| formula | system | functional | remark | result |
|---|---|---|---|---|
| V_O near the Al$_{2}$O$_{3}$/GaN(0001) interface | 1.7 Å deep in a-Al$_{2}$O$_{3}$ on N-face GaN (000-1), interface 2, 3 Al neighbours | TASK | one site in one model; shallow levels aren't counted; the defect moves or rebonds away from this site; a lower structure may be missing | most stable defect charge state with the Fermi energy at the valence-band maximum of GaN 2 e; q(E$_{F}$ = E$_{CBM}$), GaN 0.00 e |
| the aqueous cleavage of the Si-Cl bond of Si(OH)3-Cl by HF | 3 further explicit waters, etchant at 1 mol/L, direct path with no adduct | LC-ωPBE-D3(BJ)/SMD//B3LYP-D4 | this method missed its lab check; the change with temperature is unreliable | log10 of the Eyring rate constant per bond (s⁻¹) at 80 °C and 1 M etchant 4.1 |